First-principles data

| formula | case | theory | remark | result |
|---|---|---|---|---|
| the aqueous cleavage of the Si-Br bond of Si(SiH3)3-Br (a cluster model of silicon after a halogen's etch) by OH⁻ | 2 further explicit waters, etchant at 1 mol/L, direct path with no adduct | ωB97M-V/SMD//B3LYP-D4 | this method missed its lab check; no saddle was found, so a constrained structure stands in for it | ΔG(separated reactants → TS, 25 °C) for concerted Si–O formation and Si–Br cleavage 32.3 kJ mol⁻¹ |
| the aqueous cleavage of the Sn-O bond of Sn(CH3)2(OH)-OSn(OH)2CH3 (a cluster model of a tin-oxo resist) by OH⁻ | 3 further explicit waters, etchant at 1 mol/L, hydrolysis | ωB97M-V/C-PCM//B3LYP-D4 | this method missed its lab check; no saddle was found, so a constrained structure stands in for it; includes the metal's uptake of water; the metal may hold too few waters; forms with a further bridge, which can be much lower, were left out | transition-state Gibbs energy with respect to the separated reactants (Sn–O scission, 25 °C) -26.8 kJ mol⁻¹ |
| the aqueous oxidation of the Ge-Ge bond of GeH2(GeH3)-GeH3 (a cluster model of germanium) by peracetic acid | 3 further explicit waters, etchant at 1 mol/L, one-step oxidation | ωB97M-V/SMD//B3LYP-D4 | this method missed its lab check; probably too high, as this functional overestimates saddles with a long O-O bond | activation Gibbs energy ΔG‡ with respect to separated reactants, 2 Ge–O bonds forming as Ge–Ge and O–O bonds break, with H transfer, 25 °C 146.5 kJ mol⁻¹ |
| aqueous cleavage of the Ge-O bond of Ge(GeH3)3-OGeH3 (a cluster model of germanium's native oxide) by H2O2 (keeping its O-O bond) | 3 additional explicit water molecules, 1 M etchant, direct pathway without adduct formation | ωB97M-V/SMD//B3LYP-D4 | this method missed its lab check; no saddle was found, so a constrained structure stands in for it | Gibbs energy of the transition state relative to the separated reactants (Ge-O forms and Ge-O breaks, 25 °C) 107.9 kJ/mol |